First-principles data

When Nb3Mo3Al2 in R32, rhombohedral ((0001) plane strained biaxially by +2%) is calculated with rSCAN, the computed band gap is 0.00 eV.
We ran PBE on ilmenite KSbO3 and found that its computed band gap is 2.65 eV.
We ran PBEsol on Ruddlesden-Popper Sr2ZrO4 and found that its computed band gap is 3.15 eV.
We ran HSE06@PBE on SnGeSiN4 in Pm, monoclinic ((001) plane strained biaxially by +1%) and found that its computed band gap is 2.77 eV.
When ordered Ga0.2Al0.8As in Cm, monoclinic (uniaxial strain ∥ [001]: -1%) is calculated with PBEsol, the computed band gap is 1.26 eV.
When Si7C in C2/m, monoclinic ((001) plane strained biaxially by +2.25%) is calculated with GFN1-xTB (tight binding), the computed band gap is 0.00 eV.
We ran HSE06@PBE on Pb2AsTaO6 in Amm2, orthorhombic and found that its computed band gap is 1.45 eV.
When K2SrH2Br2 in P4/mmm, tetragonal is calculated with GW (G0W0 from PBE), the computed band gap is 5.50 eV.